Computed values

| crystal | symmetry | theory | remark | result |
|---|---|---|---|---|
| tricopper silicide (Cu₃Si) | P6₃/mmc, hexagonal | r2SCAN meta-GGA | - | G-modulus 62 GPa; elastic modulus 166 GPa |
| Fm3̄m Au(100)/P4̄m2 HgCdTe₂(001) [zincblende (100)] | - | r2SCAN+rVV10 | - | minimum atom–atom distance between film and substrate 2.80 angstrom; interfacial dipole 0.813 eV |
| Fm3̄m TiN(100)/I4/mmm Cs₂HgO₂(001) | - | r2SCAN+rVV10 | this method failed a lab check: work of separation | work of separation per unit area 1.45 J m-2 |
| vertical Mg(OH)₂/ZrNI heterostructure of monolayers | - | r2SCAN+rVV10 with HSE06 band edges | - | conduction-band edge of Mg(OH)₂ above that of ZrNI 3.27 eV |